HfSnO₂Se₂ in Cmmm, under an applied pressure of 16 GPa
functional: DFT-PBEsol
unit-cell edge length a: 6.634 Å
cell length b: 8.945 Å
c-axis lattice parameter: 3.217 Å
density: 8.475 g/cm³
mean nearest-neighbour distance: 2.198 Å
average distance from the Se site to its 3 nearest neighbors: 2.524 Å